{"formula": "Zr3Hf3O2", "sg": "P1, no. 1", "xc": "MACE-MPA-0 (machine-learned potential)", "formation energy [eV atom⁻¹]": -1.44}